Calculated properties

Zr5AgPb3 (P63/mcm) by r²SCAN => Zr 4d projected DOS at the Fermi level (states/eV per Zr atom) 1.26, Ag 4d projected DOS at the Fermi level (states/eV per Ag atom) 0.053, Pb 6s projected DOS at the Fermi level (states/eV per Pb atom) 0.015, Pb 6p projected DOS at the Fermi level (states/eV per Pb atom) 0.12